The (001) facet of monoclinic TiGeSi (No. 15) (10.8 Å thick film) was studied in LDA, where its work function equals 4.18 eV.

Within PET-OMat-S (machine-learned potential), the (101) facet of ThCr2Si2-type LaCo2P2 (No. 139) (3.5 Å thick film) is found to have a surface formation energy of 1.25 J/m^2.

trigonal Ba2SrSn3O9 (No. 164) was studied in PBE, where its E_mix (ref. BaSnO3 and SrSnO3, both Pm-3m) equals 1.428 meV per atom.

Li substituting for Hg (next to 3 S and 1 Te) in Hg2STe (R3m) (1 in 14) was studied in LDA, where its length of lattice vector a equals 4.291 Å, its c-axis length equals 21.43 Å, its average distance from the dopant site to its 4 nearest neighbors equals 2.568 Å and its lattice volume change on a per-atom basis equals -2.027 %.

The (110) facet of tetragonal RuCoAl2 (No. 123) (6.2 Å thick film) was studied in SevenNet-l3i5 (machine-learned potential), where its surface formation energy equals 2.06 J/m^2.

The neutral hydrogen interstitial in trigonal ordered Sn0.5Si0.5C (No. 156) (32-site supercell) was studied in PBE, where its computed largest eigenvalue gap in the neighborhood of the Fermi level equals 1.085 eV and its computed highest occupied to lowest unoccupied eigenvalue gap equals 0.000 eV.

A neutral vacant germanium site in orthorhombic ordered TiSi0.5Ge0.5 (No. 47) (32 atoms per supercell, pure elements as reference) was studied in MACE-MPA-0 (machine-learned potential), where its formation energy E_f equals 1.80 eV.

Within WC, phosphorus on the carbon site in tetragonal ZrNbCN (No. 123) (biaxially strained by +3.6% in the ordered crystal's own (001) plane, 1 out of 8) (remark: doubtful: it includes the strain energy of another functional's geometry) is found to have an energy of substitution of 0.42 eV.

Within WC, orthorhombic YBa2Cu3O7 (remark: doubtful) is found to have a density of states within about 0.4 eV of the Fermi energy of 0.425 states/eV per atom.

The neutral argon interstitial in orthorhombic VOCl (vanadium(III) oxychloride) (No. 59) (24-atom simulation cell, +1.5% equibiaxial strain parallel to (001)) was studied in rVV10, where its displacement d_max of the most displaced host atom equals 0.850 Å.

A neutral vacant indium site (site 3 of 3) in orthorhombic In5AlSb6 (No. 25) (24 atoms per supercell, pure elements as reference) was studied in PBE+D3 (remark: doubtful: it includes the strain energy of another functional's geometry), where its formation energy E_f equals 1.80 eV.

Ga substituting for Zn (site 5 of 7) in Zn7S4Se2Te (R3m) (1 in 21) was studied in AM05 (remark: doubtful: it includes the strain energy of another functional's geometry), where its energy of substitution equals 1.24 eV.